{"compound": "BaPd4O8", "space_group": "R-3m, No. 166", "method": "r2SCAN", "density of states within about 0.4 eV of the Fermi level [states/eV per atom]": 0.811}
{"compound": "ZrB12", "space_group": "Fm-3m, No. 225", "system": "-1% equibiaxial strain in (001)", "method": "OFR2", "density of states within about 0.4 eV of the Fermi level [states/eV per atom]": 0.100, "energy relative to the unstrained cell [meV/atom]": 2.694, "mean in-plane stress, positive in tension [GPa]": -5.250}
{"compound": "La4Y2Ge3Se3", "space_group": "Cm, No. 8", "method": "HISS", "density of states within about 0.4 eV of the Fermi level [states/eV per atom]": 0.175}
{"compound": "V2Re2S3Te5", "space_group": "P3m1", "method": "r2SCAN+rVV10", "density of states within about 0.4 eV of the Fermi level [states/eV per atom]": 0.443, "spin polarisation near the Fermi level [%]": 29.29}
{"compound": "Sc6Ru4FeCo", "space_group": "P4/mmm", "system": "+2% uniaxial strain along [100]", "method": "HSE06", "density of states within about 0.4 eV of the Fermi level [states/eV per atom]": 0.424, "spin polarisation near the Fermi level [%]": -14.42, "largest spin moment on one atom [μB]": 3.084}
{"compound": "Pb3Ag2Zn2P4", "space_group": "P-3m1, No. 164", "method": "AM05", "density of states within about 0.4 eV of the Fermi level [states/eV per atom]": 0.178}
{"compound": "V5Ni", "space_group": "P6_3/mmc, No. 194", "system": "at the lattice parameters of Ta5Ni", "method": "BLYP", "density of states within about 0.4 eV of the Fermi level [states/eV per atom]": 1.795, "largest spin moment on one atom [μB]": 0.000}
{"compound": "CsTlTcFCl5", "space_group": "P4mm, No. 99", "method": "PBEsol", "density of states within about 0.4 eV of the Fermi level [states/eV per atom]": 0.849, "highest zone-centre vibration of the computed cell [cm⁻¹]": 551.4, "energy relative to the Imm2 order [meV/atom]": -11.43}
{"compound": "VCrFe4Pt18", "space_group": "I4/mmm", "system": "-0.8% biaxial strain in the (001) plane", "method": "PBEsol", "remark": "not the ground state", "density of states within about 0.4 eV of the Fermi level [states/eV per atom]": 1.105, "spin polarisation near the Fermi level [%]": -13.48, "largest spin moment on one atom [μB]": 3.324, "energy relative to the unstrained cell [meV/atom]": 2.087, "mean in-plane stress, positive in tension [GPa]": -2.908}
{"compound": "MgLaZn2In", "space_group": "F222, No. 22", "system": "atomic ordering with F222 symmetry", "method": "PBEsol", "density of states within about 0.4 eV of the Fermi level [states/eV per atom]": 0.560, "energy relative to the I-4m2 order [meV/atom]": 12.55}
{"compound": "Nb2Pt2Se5Te3", "space_group": "P3m1, No. 156", "method": "rVV10", "density of states within about 0.4 eV of the Fermi level [states/eV per atom]": 0.502}
{"compound": "CaY3In8", "space_group": "R3m, No. 160", "method": "revTPSS", "density of states within about 0.4 eV of the Fermi level [states/eV per atom]": 0.556}
{"compound": "FeCoPd4Ni5", "space_group": "Cm, No. 8", "system": "+3% equibiaxial strain in (001)", "method": "HSE06", "density of states within about 0.4 eV of the Fermi level [states/eV per atom]": 0.306, "spin polarisation near the Fermi level [%]": -29.42, "largest spin moment on one atom [μB]": 3.553}
{"compound": "W2Co3NiSi6", "space_group": "R3m, No. 160", "method": "revTPSS", "density of states within about 0.4 eV of the Fermi level [states/eV per atom]": 0.468}
{"compound": "Ba4NiBiO8", "space_group": "Cmmm", "system": "+4.5% uniaxial strain along [001]", "method": "AM05", "density of states within about 0.4 eV of the Fermi level [states/eV per atom]": 0.420}
{"compound": "W4Ta3Mo9", "space_group": "Pm-3m, No. 221", "system": "+1.6% equibiaxial strain in (110)", "method": "PBEsol", "density of states within about 0.4 eV of the Fermi level [states/eV per atom]": 0.465, "energy relative to the unstrained cell [meV/atom]": 10.12, "mean in-plane stress, positive in tension [GPa]": 6.726}